First-principles data

r²SCAN run on Gd2Re2Si2C (space group C2/m) finished: computed VBM–CBM gap = 0.00 eV